Relaxed structures from a DFT study of N on Si's site at the Si core of the basal 30° Shockley partial in SiC (P63mc)

They can include metastable forms and reference structures, such as a clean host or a free molecule. Learned potentials proposed many of the starting structures, and made any amorphous part.

The defect in the dipole's cell (C448NSi447, charge +1), relaxed in r2SCAN:
896
Lattice="19.1785 -20.1684 -0.681 18.2296 20.1684 0.7312 0 0 12.3107" pbc="T T T"
Si 11.868 0.265 0.047
Si 20.817 -2.203 0.133
C 15.395 -0.331 0.087
C 17.274 -17.952 0.19
Si 20.838 -17.328 0.194
C 20.89 -15.433 0.248
C 20.896 -5.357 0.242
Si 19.104 -4.729 0.229
C 19.051 -2.837 0.159
C 24.43 -2.803 0.185
Si 15.491 -2.219 0.194
Si 26.208 -2.138 0.197
C 15.557 -15.431 0.286
Si 19.115 -14.807 0.259
C 19.142 -12.911 0.291
C 24.487 -12.926 0.313
Si 15.585 -12.286 0.326
Si 20.919 -12.287 0.291
C 15.595 -10.403 0.326
C 20.933 -10.4 0.302
Si 17.366 -9.768 0.302
Si 22.714 -9.76 0.323
C 17.363 -7.879 0.285
C 22.705 -7.863 0.317
Si 15.582 -7.259 0.299
Si 20.919 -7.243 0.283
C 15.563 -5.376 0.272
Si 13.781 -4.755 0.312
Si 24.473 -4.697 0.278
C 13.742 -2.863 0.277
Si 10.25 -2.318 0.338
C 13.811 -12.903 0.365
Si 26.28 -12.306 0.359
C 10.261 -10.391 0.428
C 26.283 -10.403 0.384
Si 12.039 -9.775 0.377
C 12.036 -7.893 0.357
Si 10.254 -7.285 0.418
Si 26.286 -7.21 0.392
C 10.251 -5.413 0.422
C 26.279 -5.301 0.358
Si 28.069 -9.767 0.45
C 28.065 -7.856 0.477
Si 8.479 -4.785 0.496
Si 29.895 -4.698 0.543
C 8.486 -2.906 0.536
C 31.672 -5.35 0.596
C 29.94 -2.801 0.603
Si 8.666 0.248 0.592
C 3.219 -2.842 0.665
Si 4.998 -2.221 0.65
Si 31.754 -2.19 0.689
C 5.072 -0.325 0.748
C 31.882 -0.294 0.836
Si 3.325 0.313 0.776
Si 35.423 0.324 0.836
Si 30.143 0.345 0.91
C 3.425 2.206 0.873
Si 7.049 2.787 0.937
C 8.844 2.116 0.989
C 30.206 2.244 1.025
Si 33.742 2.847 0.961
C 7.084 4.686 0.995
Si 5.3 5.337 0.963
Si 28.482 2.972 1.143
Si 10.692 5.297 1.122
Si 32.02 5.375 1.07
C 10.676 7.213 1.124
C 28.495 4.828 1.164
Si 26.713 5.42 1.241
C 26.715 7.297 1.233
Si 12.466 7.853 1.206
Si 28.494 7.904 1.174
C 12.46 9.754 1.216
Si 24.927 10.399 1.229
C 24.929 12.281 1.224
Si 12.472 12.924 1.248
C 24.999 2.25 1.316
C 12.492 4.685 1.259
C 23.183 4.752 1.323
Si 16.076 5.349 1.328
Si 21.405 5.372 1.343
C 16.051 7.246 1.284
C 21.385 7.264 1.31
Si 17.828 7.876 1.305
Si 23.155 7.896 1.285
C 17.817 9.765 1.293
C 23.151 9.776 1.267
Si 14.247 10.39 1.262
Si 19.597 10.399 1.293
C 14.251 12.291 1.282
C 19.603 12.293 1.3
Si 17.827 12.916 1.308
Si 23.159 12.909 1.27
C 17.852 14.807 1.339
C 23.174 14.793 1.301
Si 16.081 15.44 1.338
Si 21.41 15.432 1.337
Si 25.073 0.351 1.438
C 14.339 2.189 1.423
C 19.706 2.213 1.428
Si 12.522 2.786 1.354
Si 17.917 2.836 1.427
Si 23.223 2.863 1.372
C 17.864 4.725 1.359
C 16.133 17.338 1.399
Si 17.923 17.967 1.416
C 23.342 -0.301 1.527
Si 19.807 0.318 1.535
C 18.005 19.866 1.494
C 18.059 -0.324 1.575
Si 14.452 0.298 1.601
C 19.934 -17.949 1.721
Si 18.169 -17.326 1.738
C 16.394 -2.848 1.733
C 21.728 -2.829 1.696
Si 18.15 -2.212 1.687
Si 23.5 -2.185 1.69
C 12.662 -0.351 1.695
C 18.219 -15.434 1.794
Si 16.449 -14.804 1.824
Si 21.794 -14.814 1.803
Si 18.249 -12.285 1.828
C 18.261 -10.401 1.838
Si 20.035 -9.765 1.832
C 14.697 -7.882 1.848
C 20.031 -7.876 1.825
Si 18.248 -7.251 1.816
C 18.226 -5.367 1.781
C 23.58 -5.339 1.82
Si 16.441 -4.739 1.793
Si 21.781 -4.723 1.777
C 27.206 -2.723 1.816
Si 12.828 -2.234 1.808
C 16.477 -12.911 1.855
C 21.815 -12.915 1.859
Si 12.933 -12.275 1.918
Si 23.598 -12.289 1.855
C 12.932 -10.398 1.909
C 23.607 -10.396 1.868
Si 14.703 -9.771 1.868
Si 25.394 -9.758 1.913
C 25.387 -7.849 1.92
Si 12.914 -7.266 1.884
Si 23.599 -7.23 1.859
C 12.896 -5.38 1.868
Si 11.114 -4.758 1.945
Si 27.191 -4.654 1.904
Si 9.366 -9.775 1.976
C 9.364 -7.899 1.963
Si 7.59 -7.276 2.023
Si 28.965 -7.223 2.034
C 7.598 -5.4 2.046
C 11.067 -2.832 1.952
C 28.974 -5.318 2.051
Si 5.838 -4.75 2.106
Si 7.665 -2.259 2.118
Si 29.052 -2.159 2.144
Si 32.581 -4.721 2.159
C 5.876 -2.854 2.164
C 32.633 -2.823 2.227
Si 2.348 -2.208 2.215
C 7.825 -0.366 2.196
Si 34.432 -2.199 2.266
C 2.42 -0.31 2.293
Si 0.669 0.322 2.316
Si 6.025 0.287 2.277
Si 27.635 0.549 2.348
C 34.523 -0.301 2.365
Si 32.764 0.331 2.402
C 6.123 2.177 2.444
Si 4.344 2.819 2.428
C 29.275 -0.293 2.454
C 32.849 2.223 2.496
C 4.391 4.715 2.488
Si 9.778 2.728 2.62
Si 31.095 2.862 2.567
C 9.784 4.648 2.626
C 31.132 4.752 2.617
Si 7.993 5.31 2.56
C 7.987 7.223 2.59
C 27.621 2.368 2.705
Si 29.374 5.418 2.696
C 29.386 7.296 2.707
Si 9.782 7.851 2.655
C 9.782 9.755 2.679
Si 11.567 10.393 2.746
Si 25.852 2.917 2.825
C 25.83 4.79 2.799
Si 13.393 5.329 2.799
Si 24.056 5.396 2.845
C 13.371 7.231 2.76
C 24.046 7.281 2.822
Si 15.152 7.866 2.81
Si 20.494 7.884 2.847
Si 25.821 7.903 2.778
C 15.142 9.759 2.807
C 20.486 9.771 2.83
C 25.818 9.777 2.759
Si 16.925 10.394 2.829
Si 22.263 10.402 2.81
C 11.567 12.3 2.772
C 16.931 12.292 2.842
C 22.268 12.291 2.812
Si 15.152 12.916 2.83
Si 20.495 12.915 2.839
C 11.603 2.137 2.896
C 22.356 2.227 2.931
C 15.188 4.713 2.868
C 20.527 4.735 2.894
Si 18.745 5.36 2.89
C 18.721 7.255 2.85
C 15.178 14.81 2.862
C 20.517 14.803 2.87
Si 18.749 15.437 2.887
C 18.795 17.333 2.945
C 26.054 -0.25 2.99
Si 22.445 0.333 3.047
C 17.037 2.204 2.976
Si 15.238 2.824 2.95
Si 20.577 2.846 2.953
C 15.404 -0.336 3.132
C 20.699 -0.315 3.093
Si 17.15 0.309 3.089
C 19.05 -2.84 3.24
Si 20.814 -2.202 3.214
C 17.275 -17.948 3.271
Si 20.838 -17.327 3.274
C 20.891 -15.421 3.339
Si 19.114 -14.804 3.334
C 15.565 -5.378 3.347
C 20.894 -5.367 3.325
Si 19.105 -4.734 3.309
C 13.743 -2.867 3.334
C 24.447 -2.793 3.262
Si 15.492 -2.223 3.259
Si 26.236 -2.119 3.281
Si 11.791 0.255 3.296
C 15.563 -15.429 3.367
C 19.139 -12.908 3.361
C 24.454 -12.922 3.413
Si 15.606 -12.286 3.409
Si 20.898 -12.271 3.398
Si 26.272 -12.305 3.447
C 15.598 -10.404 3.403
C 20.932 -10.399 3.375
Si 17.367 -9.768 3.374
Si 22.716 -9.763 3.397
C 12.035 -7.893 3.434
C 17.366 -7.881 3.361
C 22.706 -7.87 3.393
Si 15.583 -7.26 3.377
Si 20.92 -7.258 3.365
C 26.281 -5.301 3.435
Si 13.783 -4.758 3.385
Si 24.478 -4.695 3.357
C 13.826 -12.903 3.45
C 10.26 -10.39 3.507
C 26.282 -10.404 3.463
Si 12.038 -9.774 3.453
Si 28.07 -9.768 3.528
Si 10.253 -7.286 3.486
Si 26.285 -7.21 3.469
C 10.249 -5.416 3.493
C 28.064 -7.856 3.554
Si 8.476 -4.79 3.585
Si 29.894 -4.699 3.626
C 8.474 -2.916 3.647
Si 10.229 -2.315 3.599
C 31.672 -5.35 3.675
C 3.22 -2.842 3.737
C 29.936 -2.803 3.694
Si 4.999 -2.221 3.72
Si 31.749 -2.186 3.774
C 5.081 -0.323 3.792
Si 3.328 0.313 3.834
Si 8.592 0.264 3.841
C 31.862 -0.291 3.932
Si 35.424 0.324 3.916
C 3.426 2.208 3.948
Si 30.102 0.353 4.005
Si 7.032 2.805 4.022
Si 33.742 2.848 4.04
Si 5.288 5.344 4.045
C 8.807 2.142 4.086
C 30.207 2.241 4.11
C 7.071 4.7 4.077
C 10.216 -0.505 4.161
Si 28.475 2.927 4.229
C 28.49 4.803 4.246
Si 10.697 5.298 4.196
Si 32.025 5.375 4.15
C 10.685 7.213 4.199
C 12.499 4.689 4.33
Si 26.714 5.415 4.32
C 26.714 7.294 4.311
Si 12.471 7.853 4.283
Si 28.491 7.907 4.253
C 12.462 9.754 4.293
C 23.151 9.777 4.344
Si 14.248 10.39 4.339
Si 24.927 10.4 4.305
C 24.93 12.282 4.3
Si 12.472 12.924 4.326
Si 23.159 12.909 4.346
C 24.998 2.259 4.39
Si 12.536 2.796 4.425
Si 23.224 2.864 4.447
C 17.863 4.724 4.437
C 23.183 4.752 4.4
Si 16.075 5.348 4.406
Si 21.405 5.372 4.42
C 16.05 7.245 4.362
C 21.385 7.264 4.387
Si 17.827 7.876 4.382
Si 23.155 7.896 4.362
C 17.817 9.765 4.37
Si 19.597 10.399 4.371
C 14.252 12.292 4.36
C 19.603 12.293 4.378
Si 17.827 12.915 4.386
C 17.853 14.806 4.417
C 23.174 14.793 4.374
Si 16.081 15.439 4.416
Si 21.41 15.432 4.412
Si 25.112 0.368 4.498
C 14.355 2.191 4.495
C 19.703 2.213 4.507
Si 17.915 2.834 4.506
C 16.133 17.336 4.477
Si 17.923 17.964 4.494
C 23.362 -0.293 4.587
Si 19.797 0.317 4.614
C 18.004 19.862 4.573
C 18.041 -0.324 4.656
Si 14.536 0.297 4.663
C 19.935 -17.959 4.796
Si 18.172 -17.325 4.819
C 16.385 -2.848 4.812
C 21.733 -2.828 4.77
Si 18.144 -2.212 4.765
Si 23.505 -2.177 4.762
C 12.846 -0.366 4.751
C 18.232 -15.42 4.879
Si 16.457 -14.805 4.908
Si 21.769 -14.802 4.91
Si 18.299 -12.27 4.906
C 18.259 -10.401 4.915
C 23.613 -10.396 4.946
Si 14.707 -9.775 4.945
Si 20.036 -9.816 4.91
C 14.707 -7.894 4.925
C 20.04 -7.912 4.917
Si 18.249 -7.266 4.898
Si 23.594 -7.244 4.937
C 12.929 -5.419 4.945
C 18.228 -5.377 4.859
C 23.579 -5.348 4.897
Si 16.438 -4.742 4.872
Si 21.783 -4.724 4.852
C 27.197 -2.733 4.897
Si 12.874 -2.261 4.882
C 16.517 -12.911 4.955
Si 12.931 -12.273 4.994
Si 23.589 -12.274 4.971
C 12.933 -10.396 4.985
Si 25.401 -9.756 4.992
C 9.366 -7.89 5.041
C 25.386 -7.849 4.999
Si 12.929 -7.285 4.961
Si 11.154 -4.837 5.019
Si 27.189 -4.658 4.982
C 11.168 -3.007 5.021
C 21.721 -12.847 5.074
Si 9.367 -9.771 5.054
Si 7.588 -7.277 5.102
Si 28.965 -7.224 5.112
C 7.59 -5.404 5.126
C 28.972 -5.322 5.13
Si 5.829 -4.755 5.184
Si 32.583 -4.723 5.236
C 5.843 -2.868 5.243
Si 7.601 -2.249 5.199
Si 29.023 -2.148 5.223
C 32.637 -2.826 5.303
Si 2.355 -2.209 5.293
Si 34.434 -2.2 5.342
C 7.612 -0.353 5.296
C 2.438 -0.311 5.369
C 34.529 -0.303 5.439
Si 0.675 0.315 5.391
Si 5.926 0.306 5.368
C 29.162 -0.262 5.515
Si 32.774 0.331 5.47
C 6.094 2.197 5.524
Si 4.326 2.837 5.509
C 32.851 2.223 5.573
Si 31.098 2.864 5.641
C 4.372 4.742 5.57
Si 8 5.312 5.635
Si 9.797 2.741 5.687
C 9.792 4.655 5.702
C 31.132 4.753 5.693
C 8.002 7.224 5.662
Si 9.792 7.85 5.73
C 27.592 2.372 5.779
Si 29.375 5.42 5.765
C 13.371 7.229 5.839
C 29.386 7.297 5.78
C 9.785 9.756 5.757
C 25.818 9.779 5.837
Si 11.57 10.393 5.823
C 11.568 12.3 5.85
C 10.242 -0.514 5.901
Si 25.837 2.927 5.9
C 15.187 4.712 5.948
C 25.824 4.797 5.878
Si 13.391 5.326 5.88
Si 24.052 5.4 5.923
C 18.721 7.255 5.928
C 24.044 7.284 5.899
Si 15.152 7.865 5.889
Si 20.494 7.884 5.924
Si 25.82 7.904 5.855
C 15.142 9.759 5.884
C 20.486 9.771 5.908
Si 16.925 10.394 5.907
Si 22.263 10.403 5.888
C 16.931 12.291 5.92
C 22.269 12.293 5.889
Si 15.153 12.915 5.908
Si 20.496 12.916 5.917
C 15.179 14.808 5.939
C 20.518 14.804 5.948
C 25.947 -0.287 6.046
C 11.635 2.155 5.955
C 22.36 2.227 6.008
Si 15.235 2.822 6.031
Si 20.578 2.846 6.03
C 20.528 4.734 5.971
Si 18.746 5.36 5.967
Si 18.75 15.437 5.965
C 18.798 17.334 6.023
Si 22.457 0.333 6.114
Si 27.589 0.553 6.142
C 17.034 2.204 6.057
C 15.395 -0.333 6.243
C 20.707 -0.316 6.166
Si 11.868 0.265 6.203
Si 17.145 0.309 6.187
C 17.273 -17.95 6.345
Si 20.834 -17.353 6.348
C 19.052 -2.841 6.314
C 24.431 -2.806 6.34
Si 15.492 -2.221 6.349
Si 20.817 -2.204 6.288
C 20.887 -15.465 6.403
C 15.559 -15.433 6.441
Si 19.155 -14.799 6.414
C 19.334 -12.847 6.444
N 20.926 -12.286 6.447
C 17.361 -7.886 6.44
Si 20.919 -7.255 6.438
C 15.564 -5.379 6.428
C 20.897 -5.368 6.397
Si 19.106 -4.736 6.385
Si 24.473 -4.702 6.433
C 13.743 -2.864 6.432
Si 26.208 -2.139 6.352
C 13.821 -12.903 6.521
C 24.507 -12.92 6.469
Si 15.598 -12.284 6.481
C 20.931 -10.599 6.457
C 15.597 -10.404 6.481
C 26.288 -10.402 6.539
Si 12.037 -9.773 6.532
Si 17.366 -9.771 6.457
Si 22.72 -9.811 6.479
C 12.035 -7.892 6.512
C 22.687 -7.901 6.472
Si 15.58 -7.261 6.454
Si 26.286 -7.21 6.547
C 26.28 -5.302 6.514
Si 13.782 -4.756 6.468
Si 10.249 -2.317 6.494
C 10.26 -10.391 6.583
Si 28.074 -9.765 6.606
C 28.065 -7.855 6.632
Si 10.253 -7.285 6.574
C 10.25 -5.413 6.577
Si 8.479 -4.784 6.652
Si 29.895 -4.698 6.699
C 8.486 -2.904 6.691
Si 8.665 0.249 6.747
C 31.673 -5.35 6.752
C 3.219 -2.843 6.821
C 29.94 -2.801 6.759
Si 4.998 -2.222 6.805
Si 31.754 -2.191 6.845
C 5.072 -0.325 6.904
Si 3.326 0.309 6.931
C 31.881 -0.295 6.991
Si 35.422 0.323 6.991
C 3.424 2.203 7.027
Si 30.142 0.344 7.065
C 8.843 2.118 7.144
Si 7.047 2.79 7.092
Si 33.74 2.846 7.116
Si 5.304 5.344 7.119
C 30.204 2.243 7.181
C 7.084 4.69 7.151
Si 32.022 5.375 7.225
Si 7.119 7.866 7.196
Si 28.48 2.97 7.298
C 28.494 4.827 7.319
Si 10.696 5.297 7.278
C 10.685 7.213 7.279
Si 28.491 7.904 7.329
C 12.494 4.684 7.414
Si 26.712 5.42 7.397
C 16.051 7.246 7.439
C 26.713 7.297 7.388
Si 12.471 7.853 7.361
Si 23.155 7.896 7.44
C 12.462 9.754 7.371
C 17.817 9.766 7.448
C 23.15 9.776 7.422
Si 14.248 10.39 7.417
Si 19.597 10.399 7.448
Si 24.927 10.399 7.384
C 14.252 12.292 7.437
C 24.929 12.281 7.379
Si 12.472 12.924 7.403
Si 23.159 12.909 7.426
C 24.998 2.25 7.471
Si 12.523 2.786 7.509
Si 23.223 2.863 7.527
C 17.865 4.725 7.514
C 23.183 4.751 7.478
Si 16.076 5.349 7.483
Si 21.404 5.372 7.498
C 21.385 7.264 7.465
Si 17.828 7.876 7.46
C 19.603 12.293 7.455
Si 17.827 12.915 7.464
C 17.852 14.806 7.495
C 23.174 14.793 7.456
Si 16.081 15.439 7.494
Si 21.41 15.431 7.492
Si 25.073 0.35 7.592
C 14.339 2.189 7.578
C 19.706 2.213 7.583
Si 17.918 2.836 7.582
C 16.132 17.336 7.555
Si 17.922 17.964 7.572
C 18.003 19.862 7.649
C 18.059 -0.325 7.73
C 23.342 -0.302 7.682
Si 19.807 0.318 7.69
C 21.714 -12.85 7.811
C 21.729 -2.831 7.85
Si 18.151 -2.213 7.841
Si 23.5 -2.185 7.843
C 12.662 -0.352 7.85
Si 14.452 0.297 7.756
C 19.932 -17.957 7.875
Si 18.171 -17.322 7.888
C 18.23 -15.417 7.938
Si 21.77 -14.806 7.914
C 18.231 -5.378 7.935
Si 16.443 -4.744 7.949
Si 21.781 -4.726 7.929
C 16.396 -2.851 7.888
Si 16.456 -14.803 7.973
C 16.515 -12.911 7.99
Si 18.297 -12.271 7.996
Si 23.588 -12.274 7.963
C 18.259 -10.401 7.998
C 23.611 -10.396 8.024
Si 14.702 -9.77 8.023
Si 20.036 -9.817 7.999
C 14.696 -7.881 8.003
C 20.041 -7.913 7.963
Si 12.913 -7.265 8.039
Si 18.251 -7.266 7.968
Si 23.594 -7.244 8.015
C 12.895 -5.38 8.023
C 23.578 -5.349 7.97
C 27.206 -2.723 7.971
Si 12.828 -2.234 7.963
Si 12.93 -12.274 8.068
C 12.932 -10.397 8.062
Si 9.365 -9.774 8.131
Si 25.4 -9.757 8.068
C 9.363 -7.898 8.118
C 25.385 -7.851 8.074
Si 11.114 -4.758 8.1
Si 27.191 -4.654 8.059
C 11.067 -2.832 8.107
Si 7.589 -7.276 8.178
Si 28.966 -7.223 8.189
C 7.598 -5.4 8.201
C 28.975 -5.318 8.206
Si 5.838 -4.75 8.261
Si 32.582 -4.721 8.315
C 5.875 -2.854 8.319
Si 7.664 -2.257 8.273
Si 29.052 -2.159 8.299
C 32.633 -2.823 8.383
Si 2.348 -2.209 8.371
Si 34.432 -2.199 8.421
C 7.823 -0.363 8.351
C 2.419 -0.311 8.448
Si 6.023 0.29 8.432
C 34.523 -0.302 8.519
Si 0.666 0.316 8.471
Si 27.635 0.549 8.503
C 29.275 -0.293 8.61
Si 32.763 0.33 8.556
C 6.118 2.184 8.598
Si 4.337 2.826 8.582
C 4.377 4.735 8.636
C 32.848 2.222 8.65
Si 31.093 2.862 8.721
Si 7.998 5.311 8.714
C 8.002 7.223 8.739
Si 9.779 2.728 8.775
C 9.786 4.647 8.78
C 31.13 4.751 8.769
Si 9.791 7.851 8.809
C 9.784 9.756 8.835
C 27.621 2.368 8.861
Si 29.373 5.418 8.85
C 13.372 7.231 8.916
C 29.384 7.296 8.859
Si 25.82 7.903 8.933
C 25.817 9.777 8.915
Si 11.569 10.393 8.901
C 11.568 12.301 8.927
Si 25.852 2.917 8.981
C 15.189 4.713 9.023
C 20.527 4.735 9.049
C 25.829 4.79 8.954
Si 13.394 5.329 8.955
Si 18.745 5.36 9.046
Si 24.055 5.396 9.001
C 18.721 7.255 9.006
C 24.045 7.281 8.977
Si 15.153 7.866 8.966
Si 20.494 7.884 9.002
C 15.142 9.759 8.962
C 20.486 9.77 8.986
Si 16.925 10.394 8.985
Si 22.263 10.402 8.966
C 16.931 12.292 8.998
C 22.268 12.291 8.967
Si 15.152 12.916 8.986
Si 20.495 12.915 8.995
C 15.178 14.809 9.017
C 20.517 14.803 9.026
Si 18.749 15.436 9.043
C 26.054 -0.25 9.146
C 11.604 2.136 9.051
C 17.037 2.204 9.131
C 22.356 2.227 9.086
Si 15.238 2.823 9.105
Si 20.577 2.846 9.108
C 18.795 17.332 9.101
C 20.699 -0.316 9.248
Si 17.15 0.309 9.244
Si 22.446 0.332 9.202
C 15.404 -0.336 9.287
C 17.275 -17.947 9.419
Si 20.839 -17.326 9.42
C 19.05 -2.84 9.394
C 24.446 -2.794 9.414
Si 15.492 -2.224 9.414
Si 20.814 -2.203 9.368
Si 26.235 -2.12 9.435
C 15.562 -15.428 9.513
C 20.891 -15.419 9.467
Si 19.113 -14.803 9.494
C 19.138 -12.908 9.532
C 24.455 -12.922 9.523
Si 20.896 -12.271 9.493
C 20.931 -10.399 9.539
Si 17.367 -9.768 9.54
C 17.366 -7.882 9.515
Si 15.583 -7.26 9.531
Si 20.92 -7.259 9.513
C 15.565 -5.378 9.502
C 20.893 -5.368 9.472
Si 13.783 -4.758 9.54
Si 19.104 -4.734 9.463
Si 24.478 -4.695 9.508
C 13.743 -2.868 9.489
Si 11.791 0.255 9.451
C 13.824 -12.902 9.591
Si 15.603 -12.286 9.551
Si 26.273 -12.306 9.581
C 15.598 -10.404 9.554
C 26.282 -10.404 9.616
Si 12.038 -9.774 9.608
Si 22.716 -9.763 9.559
C 12.035 -7.893 9.59
C 22.706 -7.871 9.552
Si 10.253 -7.286 9.642
Si 26.285 -7.211 9.624
C 10.249 -5.416 9.648
C 26.281 -5.302 9.589
C 10.259 -10.39 9.661
Si 28.07 -9.768 9.683
C 28.064 -7.857 9.709
Si 8.476 -4.79 9.74
C 31.672 -5.35 9.83
Si 29.894 -4.699 9.782
C 8.474 -2.915 9.801
C 29.936 -2.803 9.849
Si 10.229 -2.316 9.754
C 3.22 -2.842 9.892
Si 4.999 -2.221 9.875
Si 31.749 -2.186 9.929
C 5.081 -0.323 9.947
Si 3.328 0.313 9.988
Si 8.592 0.264 9.997
C 31.862 -0.291 10.087
Si 35.425 0.325 10.068
C 3.426 2.209 10.101
Si 30.103 0.353 10.16
C 8.808 2.141 10.24
Si 7.032 2.805 10.177
Si 33.742 2.849 10.191
C 7.071 4.7 10.227
Si 5.288 5.344 10.194
C 10.217 -0.505 10.315
C 30.207 2.241 10.265
Si 32.024 5.376 10.3
Si 28.475 2.927 10.385
C 28.49 4.803 10.4
Si 10.697 5.297 10.352
C 10.685 7.212 10.356
Si 12.47 7.853 10.439
Si 28.491 7.907 10.406
C 12.462 9.753 10.449
C 24.999 2.259 10.546
C 12.499 4.689 10.485
Si 26.714 5.414 10.475
C 16.05 7.245 10.518
C 21.385 7.264 10.543
C 26.714 7.294 10.465
Si 17.827 7.876 10.538
Si 23.155 7.896 10.518
C 17.817 9.765 10.526
C 23.151 9.777 10.499
Si 14.248 10.39 10.495
Si 19.597 10.399 10.526
Si 24.928 10.4 10.461
C 14.252 12.292 10.515
C 19.603 12.293 10.533
C 24.93 12.282 10.456
Si 12.472 12.924 10.481
Si 17.827 12.915 10.542
Si 23.159 12.909 10.501
C 23.174 14.793 10.529
C 14.356 2.191 10.649
Si 12.536 2.796 10.58
Si 23.224 2.864 10.602
C 17.863 4.724 10.592
C 23.183 4.752 10.555
Si 16.075 5.348 10.562
Si 21.405 5.372 10.575
C 17.853 14.806 10.573
Si 16.081 15.439 10.572
Si 21.41 15.432 10.568
C 16.133 17.336 10.632
C 23.363 -0.293 10.742
Si 25.112 0.368 10.653
C 19.704 2.213 10.662
Si 17.915 2.834 10.661
Si 17.922 17.964 10.65
C 18.004 19.863 10.729
C 18.041 -0.323 10.811
Si 14.537 0.297 10.818
Si 19.797 0.317 10.77
C 19.937 -17.949 10.949
C 21.732 -2.827 10.923
Si 18.143 -2.211 10.92
Si 23.504 -2.178 10.915
C 12.847 -0.366 10.906
Si 18.17 -17.326 10.97
C 18.22 -15.434 11.025
Si 21.791 -14.81 11.024
C 21.813 -12.912 11.029
Si 18.246 -7.251 11.05
C 18.222 -5.366 11.014
C 23.581 -5.339 11.048
Si 16.436 -4.737 11.027
Si 21.783 -4.722 11.005
C 16.383 -2.844 10.967
Si 12.874 -2.261 11.037
Si 16.448 -14.804 11.057
C 16.475 -12.91 11.088
Si 12.932 -12.274 11.144
Si 18.248 -12.284 11.074
Si 23.598 -12.29 11.078
C 12.933 -10.397 11.139
C 18.26 -10.4 11.075
C 23.607 -10.397 11.101
Si 14.707 -9.777 11.1
Si 20.034 -9.766 11.076
Si 25.393 -9.758 11.146
C 14.708 -7.895 11.079
C 20.03 -7.876 11.056
Si 12.93 -7.286 11.117
Si 23.599 -7.231 11.093
C 12.929 -5.419 11.1
Si 27.188 -4.658 11.137
C 27.197 -2.733 11.052
Si 9.367 -9.771 11.209
C 9.367 -7.891 11.197
C 25.387 -7.849 11.152
Si 11.154 -4.837 11.174
C 11.168 -3.008 11.176
Si 7.589 -7.278 11.257
Si 28.965 -7.225 11.267
C 7.591 -5.404 11.281
C 28.972 -5.322 11.285
Si 5.829 -4.755 11.339
Si 32.583 -4.722 11.392
C 5.843 -2.868 11.398
Si 7.602 -2.251 11.355
Si 2.355 -2.208 11.448
Si 29.022 -2.147 11.378
C 32.638 -2.826 11.458
Si 34.434 -2.199 11.497
C 7.613 -0.356 11.451
C 2.438 -0.309 11.524
Si 0.677 0.322 11.546
Si 5.928 0.303 11.524
C 34.53 -0.301 11.594
Si 32.775 0.333 11.625
C 29.163 -0.262 11.671
C 6.099 2.191 11.679
C 32.853 2.225 11.727
Si 4.333 2.831 11.664
C 4.385 4.722 11.719
Si 9.797 2.741 11.842
Si 31.099 2.865 11.795
C 31.133 4.754 11.845
Si 7.995 5.311 11.79
C 7.988 7.223 11.812
C 27.593 2.372 11.935
C 9.79 4.655 11.857
Si 29.375 5.421 11.919
C 29.386 7.297 11.932
Si 9.783 7.85 11.883
C 9.782 9.755 11.912
C 25.824 4.797 12.034
Si 13.39 5.326 12.036
C 13.369 7.229 11.995
Si 15.151 7.865 12.045
Si 25.821 7.904 12.01
C 15.141 9.759 12.04
C 25.819 9.779 11.992
Si 11.568 10.392 11.978
Si 22.263 10.403 12.043
C 11.567 12.3 12.005
C 22.269 12.293 12.045
C 10.243 -0.514 12.056
C 11.635 2.155 12.11
Si 25.838 2.928 12.056
C 15.187 4.712 12.104
C 20.528 4.734 12.126
Si 18.746 5.36 12.123
Si 24.052 5.4 12.079
C 18.721 7.255 12.083
C 24.045 7.284 12.055
Si 20.494 7.884 12.08
C 20.486 9.771 12.063
Si 16.925 10.394 12.062
C 16.931 12.291 12.076
Si 15.153 12.916 12.064
Si 20.496 12.916 12.072
C 15.179 14.808 12.095
C 20.518 14.804 12.103
Si 18.75 15.438 12.121
C 25.948 -0.287 12.202
C 17.034 2.205 12.213
C 22.36 2.227 12.163
Si 15.234 2.822 12.186
Si 20.579 2.845 12.185
C 18.798 17.334 12.178
C 20.708 -0.315 12.321
Si 17.145 0.31 12.342
Si 22.457 0.333 12.269
Si 27.59 0.553 12.297
